| Crystal | Space group | Functional | Remark | Result |
|---|---|---|---|---|
| Mg2NbN3 | Cmc21 | r2SCAN | - | cell volume per atom 13.2 Å³/atom |
| Mg5CBi2 | Pnma | r2SCAN+rVV10 | - | cell volume per atom 22.0 Å³/atom |
| HfTiO4 | I41/a | r2SCAN | - | net magnetization 0.00 μ_B/atom |
| (01-18) BaCa2MnPHF4 surface | R-3m | r2SCAN | - | surface energy γ 0.38 J m⁻² |
| VO2F | P1 | r2SCAN | - | E_form -2.64 eV per atom |
| GeTeSe | P21/c | r2SCAN+rVV10 | - | calculated minimum direct band gap 0.98 eV |
| RuSi2O6 | P-31m | r2SCAN | the magnetic order is undecided | site magnetic moment (max.) 1.12 μ_B; magnetic polarization J 0.00 T |
| HfTi7MnB18 | C2 | r2SCAN | - | net magnetization 0.13 μ_B/atom |
| MnPd7 | Fm-3m | r2SCAN | - | net magnetization 0.80 μ_B/atom |
| GdCu2O4 | C2/c | r2SCAN+U | - | site magnetic moment (max.) 6.89 μ_B; magnetic polarization J 0.00 T; energy by which FM order is favored over the best competing order -1 meV per magnetic atom |
| P12O25 | Pmn21 | HSE06 | - | calculated bandgap energy 6.35 eV |
| K2Hg2O2(O2) | Cmmm | r2SCAN | - | E_form -0.80 eV per atom |
| Nb3NiSi2 | Cmcm | r2SCAN | - | cell volume per atom 15.1 Å³/atom |
| SrCoO2F | P4/nmm | r2SCAN+U | - | crystal density 4.78 g/cm³; E_hull (compound itself excluded from the hull) 85 meV atom⁻¹ |
| Ge2SeS | Pm | rev-vdW-DF2 | - | crystal density 4.83 g/cm³ |
| Cu5CoSc6O13 | Amm2 | r2SCAN+U | - | crystal density 4.56 g/cm³; E_hull (compound itself excluded from the hull) 39 meV atom⁻¹ |